Formula  Method  Result
Mo-site Ta paired with a neighbouring S vacancy in free-standing ML 2H-MoS2  rev-vdW-DF2  most stable charge with Fermi level in mid gap -1 e
adatom of O on free-standing monolayer WSe2 (2H) under 2% biaxial compression  HSE06 hybrid DFT  most stable charge with Fermi level in mid gap 0.00 e; only stable charge 0.00 e